Calculations on Ni2PtUO8 in Cmmm with r²SCAN+U yield a mean Bader basin volume V_Bader of Ni of 8.4 Å3, a mean Bader basin volume V_Bader of Pt of 11.7 Å3, a mean Bader basin volume V_Bader of U of 14.0 Å3 and a mean Bader basin volume V_Bader of O of 11.6 Å3.
With DFT (r2SCAN), we obtain for CrCoAlB2 in Amm2 a mean Bader basin volume V_Bader of Cr of 10.7 Å3, a mean Bader basin volume V_Bader of Co of 11.3 Å3, a mean Bader basin volume V_Bader of Al of 6.8 Å3 and a mean Bader basin volume V_Bader of B of 8.7 Å3.
Calculations on C17H12Br2N4O2S in P-1 with r²SCAN+rVV10 yield a mean Bader basin volume V_Bader of C of 9.8 Å3, a mean Bader basin volume V_Bader of H of 5.9 Å3, a mean Bader basin volume V_Bader of O of 17.6 Å3, a mean Bader basin volume V_Bader of N of 12.5 Å3, a mean Bader basin volume V_Bader of S of 23.7 Å3 and a mean Bader basin volume V_Bader of Br of 36.6 Å3.
Calculations on Y2Fe3CoSi4 in P-4m2 with DFT (r2SCAN) yield a mean Bader basin volume V_Bader of Y of 14.3 Å3, a mean Bader basin volume V_Bader of Fe of 13.6 Å3, a mean Bader basin volume V_Bader of Co of 13.9 Å3 and a mean Bader basin volume V_Bader of Si of 17.0 Å3.